Computed values

At the DFT (PBEsol) level, a Li atom occupying a Si lattice site in 3C-silicon carbide (F-43m, cubic) (charge state -1, 2 unpaired electrons) (remark: rough, as its electronic state depends on the k-points; sensitive to a small gap between the defect's levels) shows an on-site force constant of Li (softest direction) of 4.2 eV/Å², an on-site force constant of Li (intermediate direction) of 4.4 eV/Å² and an on-site force constant of Li (stiffest direction) of 7.2 eV/Å².